InGaAlSb3 (#44) was studied in PBEsol, where its ΔEf equals -0.09 eV per atom.
ReTe2 (#194) was studied in rVV10, where its ΔEf equals 0.26 eV per atom.
Within PBE, ScInN2 (#12) is found to have a ΔEf of -0.75 eV per atom.
Ge2SbGaS5 (#156) was studied in LDA (remark: doubtful: it includes the strain energy of another functional's geometry), where its ΔEf equals -0.42 eV per atom.
Cd4Zn2S3Se3 (P-3m1) was studied in r2SCAN, where its ΔEf equals -0.62 eV per atom.
Within rev-vdW-DF2, Zn3CS (R32) is found to have a ΔEf of 0.07 eV per atom.
Sn3CdO4 (#99) was studied in r²SCAN+rVV10, where its ΔEf equals -1.27 eV per atom.
Pb2SbNbO6 (Pmm2) was studied in rVV10, where its ΔEf equals -1.80 eV per atom.